Simulation summary

HSE06 run on ordered Sc0.125Al0.875N in Cm, arsenic interstitial (As_i), ordered compound, μi set to the pure elements (remark: a lower state may be missing; an unsure finite-size correction; not checked against measurements) finished: defect formation energy of the +5 charge state for EF at the valence band edge = -2.13 eV
r²SCAN+rVV10 with HSE06 band edges run on AlSb in F-43m, P on Al's site, in the growth that favours it most, with chemical potentials relative to the elements of -0.98 eV for P and -0.48 eV for Al (remark: not checked against measurements) finished: defect formation energy of the +2 charge state for EF at the valence band edge = 1.62 eV, defect formation energy of the +1 charge state for EF at the valence band edge = 1.95 eV, defect formation energy of the 0 charge state for EF at the valence band edge = 2.72 eV, defect formation energy of the -1 charge state for EF at the valence band edge = 4.34 eV, defect formation energy of the -2 charge state for EF at the valence band edge = 6.17 eV, defect formation energy of the -3 charge state for EF at the valence band edge = 8.34 eV
r²SCAN with HSE06 band edges run on ferroelectric LiO3Ta, carbon interstitial (C_i), under the most favourable growth conditions for the dopant, Δμ_C = 0 eV relative to the elemental phase (remark: a lower state may be missing; not checked against measurements) finished: defect formation energy of the -2 charge state for EF at the valence band edge = 13.82 eV, defect formation energy E^f for a mid-gap Fermi level = 1.39 eV
HSE06 run on 4H-SiC in P63mc, Ti on C's site, on the 2b site with 4 Si neighbours at a mean 1.88 Å, with the pure elements as reservoirs (remark: a hybrid suits this metal reservoir poorly; not checked against measurements) finished: defect formation energy of the -1 charge state for EF at the valence band edge = 10.48 eV
r²SCAN+rVV10 with HSE06 band edges run on α-GeTe, ruthenium at the germanium position (Ru_Ge), optimal growth conditions for doping, Ru at -1.07 eV and Ge at 0 eV on a chemical-potential scale where the pure elements are 0 (remark: not checked against measurements) finished: defect formation energy of the 0 charge state for EF at the valence band edge = 1.93 eV, defect formation energy of the -1 charge state for EF at the valence band edge = 2.71 eV, defect formation energy of the -2 charge state for EF at the valence band edge = 2.78 eV, defect formation energy of the -3 charge state for EF at the valence band edge = 3.07 eV, defect formation energy of the -4 charge state for EF at the valence band edge = 3.66 eV, defect formation energy E^f for a mid-gap Fermi level = 1.93 eV
HSE06 run on cubic O3Sc2 in Ia-3, arsenic at the oxygen position (As_O), μi = μi(pure element) for every species (remark: an unsure finite-size correction; not checked against measurements) finished: defect formation energy of the +5 charge state for EF at the valence band edge = -4.10 eV
r²SCAN with HSE06 band edges + a hydrogenic model with r²SCAN's band mass run on Zn2SnO4 in P4122, Al on Zn's site, on the 4a site with 6 O neighbours at a mean 2.13 Å, in the growth that favours it most, with chemical potentials relative to the elements of -4.29 eV for Al and -0.48 eV for Zn (remark: not checked against measurements) finished: defect formation energy of the 0 charge state for EF at the valence band edge = 0.61 eV
r²SCAN with HSE06 band edges + a polaron self-interaction correction run on normal spinel Al2MgO4, barium at the magnesium position (Ba_Mg), optimal growth conditions for doping, Ba at -5.34 eV and Mg at -4.85 eV on a chemical-potential scale where the pure elements are 0 (remark: not converged with the cell's size; not checked against measurements) finished: defect formation energy of the +1 charge state for EF at the valence band edge = 3.04 eV
r²SCAN with HSE06 band edges run on beta-Ga2O3 in C2/m, interstitial Ag, in the growth that favours it most, with chemical potentials relative to the elements of 0 eV for Ag (remark: a lower state may be missing; not checked against measurements) finished: defect formation energy of the +2 charge state for EF at the valence band edge = 0.24 eV, defect formation energy of the +1 charge state for EF at the valence band edge = 1.45 eV, defect formation energy E^f for a mid-gap Fermi level = 3.55 eV
r²SCAN with HSE06 band edges run on HfZrO4 in Cmmm, Ge on Zr's site, in the growth that favours it most, with chemical potentials relative to the elements of -3.38 eV for Ge and -9.04 eV for Zr (remark: the host itself is unstable; the chemical potentials are unsure; not checked against measurements) finished: defect formation energy of the +2 charge state for EF at the valence band edge = 0.30 eV, defect formation energy of the 0 charge state for EF at the valence band edge = 0.81 eV, defect formation energy of the -1 charge state for EF at the valence band edge = 5.14 eV, defect formation energy of the -2 charge state for EF at the valence band edge = 8.63 eV, defect formation energy E^f for a mid-gap Fermi level = 0.81 eV
r²SCAN+rVV10 with HSE06 band edges run on TeZn, gallium at the zinc position (Ga_Zn), optimal growth conditions for doping, Ga at 0 eV and Zn at -0.24 eV on a chemical-potential scale where the pure elements are 0 (remark: not checked against measurements) finished: defect formation energy of the +1 charge state for EF at the valence band edge = -0.60 eV, defect formation energy of the -1 charge state for EF at the valence band edge = 2.84 eV
r²SCAN with HSE06 band edges run on Si, substitutional molybdenum atom (Mo_Si), optimal growth conditions for doping, Mo at -1.41 eV and Si at 0 eV on a chemical-potential scale where the pure elements are 0 (remark: not checked against measurements) finished: defect formation energy of the +2 charge state for EF at the valence band edge = 5.04 eV, defect formation energy of the 0 charge state for EF at the valence band edge = 4.26 eV, defect formation energy of the -1 charge state for EF at the valence band edge = 5.38 eV, defect formation energy E^f for a mid-gap Fermi level = 4.26 eV
r²SCAN+rVV10 with HSE06 band edges + a polaron self-interaction correction run on h-BN in P6_3/mmc, oxygen at the nitrogen position (O_N), optimal growth conditions for doping, O at -4.17 eV and N at -2.61 eV on a chemical-potential scale where the pure elements are 0 (remark: not checked against measurements) finished: defect formation energy of the 0 charge state for EF at the valence band edge = 2.70 eV
r²SCAN with HSE06 band edges run on polar orthorhombic O2Zr, tungsten at the zirconium position (W_Zr), optimal growth conditions for doping, W at 0 eV and Zr at -4.89 eV on a chemical-potential scale where the pure elements are 0 (remark: not checked against measurements) finished: defect formation energy of the -4 charge state for EF at the valence band edge = 20.41 eV, defect formation energy E^f for a mid-gap Fermi level = -0.04 eV
r²SCAN with HSE06 band edges run on zinc-blende BP, silicon at the phosphorus position (Si_P), optimal growth conditions for doping, Si at 0 eV and P at -0.7 eV on a chemical-potential scale where the pure elements are 0 (remark: not checked against measurements) finished: defect formation energy of the 0 charge state for EF at the valence band edge = 1.54 eV, defect formation energy of the -1 charge state for EF at the valence band edge = 1.75 eV, defect formation energy E^f for a mid-gap Fermi level = 0.77 eV
r²SCAN with HSE06 band edges run on Aurivillius-phase SrBi2Ta2O9 in Cmc21, Ga on Bi's site, in the growth that favours it most, with chemical potentials relative to the elements of -3.57 eV for Ga and -1.73 eV for Bi (remark: a lower state may be missing; not checked against measurements) finished: defect formation energy of the -1 charge state for EF at the valence band edge = 5.29 eV, defect formation energy of the -2 charge state for EF at the valence band edge = 8.55 eV
r²SCAN with HSE06 band edges run on MgO, manganese interstitial (Mn_i), under the most favourable growth conditions for the dopant, Δμ_Mn = 0 eV relative to the elemental phase (remark: a lower state may be missing; the guest may have taken a host atom's site; an unsure finite-size correction; not checked against measurements) finished: defect formation energy of the +4 charge state for EF at the valence band edge = -1.13 eV
r²SCAN+rVV10 with HSE06 band edges run on 3R-MoS2 in R3m, magnesium at the molybdenum position (Mg_Mo), optimal growth conditions for doping, Mg at -3.38 eV and Mo at -2.94 eV on a chemical-potential scale where the pure elements are 0 (remark: not converged with the cell's size; not checked against measurements) finished: defect formation energy of the +1 charge state for EF at the valence band edge = 4.15 eV
r²SCAN with HSE06 band edges run on zinc-blende Ge0.5Si0.5, tungsten at the silicon position (W_Si), optimal growth conditions for doping, W at -0.93 eV and Si at 0 eV on a chemical-potential scale where the pure elements are 0 (remark: the defect may not keep this charge in a larger cell; not checked against measurements) finished: defect formation energy of the -2 charge state for EF at the valence band edge = 7.00 eV
r²SCAN with HSE06 band edges run on GaP, ruthenium at the gallium position (Ru_Ga), optimal growth conditions for doping, Ru at -0.64 eV and Ga at -0.34 eV on a chemical-potential scale where the pure elements are 0 (remark: not checked against measurements) finished: defect formation energy of the +1 charge state for EF at the valence band edge = 1.25 eV, defect formation energy of the 0 charge state for EF at the valence band edge = 2.06 eV, defect formation energy of the -1 charge state for EF at the valence band edge = 3.46 eV, defect formation energy of the -2 charge state for EF at the valence band edge = 5.57 eV, defect formation energy E^f for a mid-gap Fermi level = 2.06 eV
r²SCAN with HSE06 band edges run on ordered In0.125Al0.875N in Cm, zinc at the aluminum position (Zn_Al), ordered alloy, 4b site with 4 N nearest neighbors at an average distance of 1.90 Å, Δμ_Zn = -0.03 eV and Δμ_Al = -3.06 eV relative to the elemental phases (remark: not checked against measurements) finished: defect formation energy of the -1 charge state for EF at the valence band edge = 2.73 eV, defect formation energy E^f for a mid-gap Fermi level = 0.47 eV
r²SCAN with HSE06 band edges run on Al3N4Y in Cm, molybdenum at the aluminum position (Mo_Al), chemically ordered alloy, host site 2a with 4-fold N coordination, d_avg = 1.95 Å, in the growth limit that most favors the defect, μ_Mo = 0 eV and μ_Al = -1.93 eV vs. the elements (remark: the host itself is unstable; the chemical potentials are unsure; an unsure finite-size correction; not checked against measurements) finished: defect formation energy of the +3 charge state for EF at the valence band edge = -4.44 eV
r²SCAN with HSE06 band edges run on anosovite-type N5Ta3, chlorine interstitial (Cl_i), at Δμ(Cl) = -1.58 eV vs. the element (remark: a lower state may be missing; not checked against measurements) finished: defect formation energy of the +1 charge state for EF at the valence band edge = 2.89 eV, defect formation energy of the 0 charge state for EF at the valence band edge = 3.82 eV, defect formation energy of the -1 charge state for EF at the valence band edge = 4.52 eV, defect formation energy E^f for a mid-gap Fermi level = 3.39 eV
r²SCAN with HSE06 band edges run on ordered Ga0.125Al0.875N in Cm, cadmium at the aluminum position (Cd_Al), chemically ordered alloy, host site 2a with 4-fold N coordination, d_avg = 1.90 Å, in the growth limit that most favors the defect, μ_Cd = 0 eV and μ_Al = -2.23 eV vs. the elements (remark: not converged with the cell's size; not checked against measurements) finished: defect formation energy of the -1 charge state for EF at the valence band edge = 5.36 eV, defect formation energy E^f for a mid-gap Fermi level = 2.75 eV
r²SCAN with HSE06 band edges run on AsGa, iron at the gallium position (Fe_Ga), optimal growth conditions for doping, Fe at -0.04 eV and Ga at -0.73 eV on a chemical-potential scale where the pure elements are 0 (remark: the defect may not keep this charge in a larger cell; not checked against measurements) finished: defect formation energy of the +1 charge state for EF at the valence band edge = 1.42 eV
r²SCAN with HSE06 band edges run on OZn, chlorine at the oxygen position (Cl_O), optimal growth conditions for doping, Cl at -2.07 eV and O at -3.28 eV on a chemical-potential scale where the pure elements are 0 (remark: not converged with the cell's size; not checked against measurements) finished: defect formation energy of the +1 charge state for EF at the valence band edge = -1.76 eV, defect formation energy E^f for a mid-gap Fermi level = -0.49 eV
r²SCAN+rVV10 with HSE06 band edges + a hydrogenic model with r²SCAN's band mass run on α-SnO in P4/nmm, Ag on Sn's site, in the growth that favours it most, with chemical potentials relative to the elements of 0 eV for Ag and 0 eV for Sn (remark: an unsure finite-size correction; not converged with the cell's size; not checked against measurements) finished: defect formation energy of the 0 charge state for EF at the valence band edge = 1.58 eV
r²SCAN+rVV10 with HSE06 band edges run on GaSb, aluminum at the gallium position (Al_Ga), optimal growth conditions for doping, Al at -0.06 eV and Ga at 0 eV on a chemical-potential scale where the pure elements are 0 (remark: an unsure finite-size correction; not checked against measurements) finished: defect formation energy of the 0 charge state for EF at the valence band edge = 0.03 eV, defect formation energy E^f for a mid-gap Fermi level = 0.03 eV
r²SCAN with HSE06 band edges run on GaInO4Zn in R3m, tin at the gallium position (Sn_Ga), optimal growth conditions for doping, Sn at 0 eV and Ga at -1.2 eV on a chemical-potential scale where the pure elements are 0 (remark: not checked against measurements) finished: defect formation energy of the +1 charge state for EF at the valence band edge = -2.21 eV, defect formation energy E^f for a mid-gap Fermi level = -0.70 eV
r²SCAN with HSE06 band edges run on alpha-quartz GeO2, gallium at the germanium position (Ga_Ge), optimal growth conditions for doping, Ga at -3.61 eV and Ge at -3.08 eV on a chemical-potential scale where the pure elements are 0 (remark: not checked against measurements) finished: defect formation energy of the -1 charge state for EF at the valence band edge = 4.44 eV, defect formation energy E^f for a mid-gap Fermi level = 1.70 eV
r²SCAN with HSE06 band edges run on Si2ON2 in Cmc21, Cd on Si's site, in the growth that favours it most, with chemical potentials relative to the elements of 0 eV for Cd and -1.69 eV for Si (remark: not converged with the cell's size; an unsure finite-size correction; not checked against measurements) finished: defect formation energy of the -3 charge state for EF at the valence band edge = 18.23 eV, defect formation energy of the -4 charge state for EF at the valence band edge = 23.58 eV
r²SCAN with HSE06 band edges run on cubic AlP, cobalt at the aluminum position (Co_Al), optimal growth conditions for doping, Co at -0.53 eV and Al at -0.98 eV on a chemical-potential scale where the pure elements are 0 (remark: not checked against measurements) finished: defect formation energy of the +2 charge state for EF at the valence band edge = 1.67 eV, defect formation energy of the +1 charge state for EF at the valence band edge = 1.64 eV, defect formation energy of the 0 charge state for EF at the valence band edge = 2.04 eV, defect formation energy of the -1 charge state for EF at the valence band edge = 2.90 eV, defect formation energy of the -2 charge state for EF at the valence band edge = 5.56 eV, defect formation energy E^f for a mid-gap Fermi level = 1.76 eV